Formula & Symmetry & Case & Theory & Result \\
\hline
AgYS2 & C2/m & (110)-oriented surface, 11.5 Å film & HSE & ⟨d_NN⟩ 2.507 Å; slab thickness d between the centres of the outermost atoms 10.78 Å; min. internuclear distance 2.376 Å \\
alpha-V2O5 & Pmmn & (100) surface, 7.1 Å film & r²SCAN & ⟨d_NN⟩ 1.662 Å; slab thickness d between the centres of the outermost atoms 5.891 Å; min. internuclear distance 1.576 Å \\
Al4Ti2Hf & I4/mmm & (101)-oriented surface, 12.4 Å film & r²SCAN & ⟨d_NN⟩ 2.650 Å; slab thickness d between the centres of the outermost atoms 10.74 Å; min. internuclear distance 2.585 Å \\
L12 Ni3Si & - & (311)-oriented surface, 4.2 Å film & r²SCAN & ⟨d_NN⟩ 2.239 Å; slab thickness d between the centres of the outermost atoms 3.181 Å; min. internuclear distance 2.221 Å \\
Zn5CuAg4 & P4/mmm & (101)-oriented surface, 11.5 Å film & r²SCAN & ⟨d_NN⟩ 2.619 Å; slab thickness d between the centres of the outermost atoms 12.18 Å; min. internuclear distance 2.439 Å \\
AuSbS2 & P-1 & (001)-oriented surface, 11.9 Å film & r²SCAN & ⟨d_NN⟩ 2.323 Å; slab thickness d between the centres of the outermost atoms 9.566 Å; min. internuclear distance 2.285 Å \\
BaCuBSe3 & C2/m & (100) surface, 5.1 Å film & GGA-PBEsol & ⟨d_NN⟩ 2.221 Å; slab thickness d between the centres of the outermost atoms 4.210 Å; min. internuclear distance 1.908 Å \\
Al2La3Mg & P-3m1 & (10-10)-oriented surface, 9.3 Å film & r²SCAN & ⟨d_NN⟩ 3.231 Å; slab thickness d between the centres of the outermost atoms 7.662 Å; min. internuclear distance 3.157 Å \\
Zn2In3 & - & (100) film, about 11 Å thick, with Al for the outermost In & GGA-PBEsol & ⟨d_NN⟩ 2.716 Å; thickness d from the bottommost to the topmost atom 8.853 Å; shortest interatomic distance between a substituted site and the remainder of the film 2.700 Å \\
Sn4CoMn & I422 & (100)-oriented surface, 12.9 Å film & GGA-PBEsol & ⟨d_NN⟩ 2.632 Å; slab thickness d between the centres of the outermost atoms 11.97 Å; min. internuclear distance 2.559 Å \\
TiRh2 & - & (010) film, about 8 Å thick, with Ir for the outermost Rh & GGA-PBEsol & ⟨d_NN⟩ 2.502 Å; thickness d from the bottommost to the topmost atom 6.326 Å; shortest interatomic distance between a substituted site and the remainder of the film 2.467 Å \\
Hf3Co2NiSi3 & P3m1 & (11-20) surface, 5.9 Å film & r²SCAN & ⟨d_NN⟩ 2.357 Å; slab thickness d between the centres of the outermost atoms 4.301 Å; min. internuclear distance 2.238 Å \\
Sm2Ti2O5S2 & I4/mmm & (101) surface, 11.2 Å film & GGA-PBEsol & ⟨d_NN⟩ 2.121 Å; slab thickness d between the centres of the outermost atoms 10.18 Å; min. internuclear distance 1.785 Å \\
GaTa4GeC2 & P-6m2 & (11-20)-oriented surface, 7.9 Å film & r²SCAN & ⟨d_NN⟩ 2.266 Å; slab thickness d between the centres of the outermost atoms 6.926 Å; min. internuclear distance 2.071 Å \\
low-temperature orthorhombic NaCN & Pmmn & (001)-oriented surface, 19.4 Å film & HSE & ⟨d_NN⟩ 1.595 Å; slab thickness d between the centres of the outermost atoms 18.04 Å; min. internuclear distance 1.164 Å \\
YScPd2Ga2 & P-3m1 & (11-20) surface, 8.8 Å film & r²SCAN & ⟨d_NN⟩ 2.657 Å; slab thickness d between the centres of the outermost atoms 6.896 Å; min. internuclear distance 2.519 Å \\